DFT-PBEsol gives Si diffusion along the (20-21)[1-210] symmetric tilt grain boundary in hcp Ru (remark: the same calculation in r2SCAN missed its lab check) an activation energy including any defect formation (along [1-210]) of 3.15 eV, an activation energy including any defect formation (along [10-1-4]) of 4.44 eV, an activation energy in the easiest direction minus the bulk's of -1.47 eV and an activation energy in the easiest direction minus the bulk's, plus the segregation energy of -2.15 eV.

DD-PBE0 on HSE06 geometries predicts that Ba on Hf's site next to Nb on Hf's site in monoclinic HfO2 (P21/c) (charge 0, spin 1/2, about C1 symmetry, nucleus: Nb with 7 O at 1.82 to 2.28 Å, part of the defect, 4.68 Å from the atom with the most spin) (remark: not checked against measurements; this charge is never the stable one) has a quadrupole coupling eQVzz/h of ⁹³Nb of 93.8 MHz.

PBEsol ΔSCF on r2SCAN+rVV10 geometries predicts that a Si atom (bonded to 3 H and N, and to 2 Ni of the surface) of intact adsorbed SiH3(NEt2) on clean NiSi(010) slab (Miller indices referred to the Pnma cell with b shortest) (coverage 0.89 per nm²) (remark: its lab check passed, but had no case like this; the thin slab distorts; the surface is metastable, as it has a lower form) has a core-level Si 2p3/2 binding energy (from the Fermi level, calibrated to one measured line) of 100.99 eV and a core-level Si 2p3/2 binding-energy shift (relative to the substrate's own line) of 1.23 eV.

HSE06 on r2SCAN geometries gives Zn-doped GaAlAs2 (P-4m2, 1.4×10²¹ cm⁻³, 12.5% of Ga sites substituted) (ordered alloy, periodic array of neutral dopants, at the undoped r2SCAN lattice, no spin-orbit coupling) (remark: not checked against measurements) a shift of the valence band edge on doping (aligned at the host's cores) of 0.138 eV, a spectral weight kept by the valence band edge of 97 %, a share of the valence band edge on Zn of 3.0 %, a shift of the conduction band edge on doping (aligned at the host's cores) of 0.166 eV, a spectral weight kept by the conduction band edge of 96 % and a share of the conduction band edge on Zn of 3.2 %.